At the r2SCAN+rVV10 level, one cadmium atom on a suspended hexagonal BN single layer with a four-atom nanopore centred on a missing B site, its three neighbours also missing (where it lands) shows a net Bader charge of Cd of 0.04 e, a Hirshfeld spin moment of Cd of 0.00 Bohr magnetons, a total magnetic moment of 0 Bohr magnetons and a d_min(Cd–B) of 3.47 Å.

At the r2SCAN+rVV10 level, a single Cd adatom on freestanding graphene with a four-atom hole (one C and its three neighbours) passivated by one H per rim atom (6 rim atoms) (where it lands) shows a net Bader charge of Cd of 0.04 e, a Hirshfeld spin moment of Cd of 0.00 Bohr magnetons, a total magnetic moment of 2 Bohr magnetons and a d_min(Cd–C) of 3.48 Å.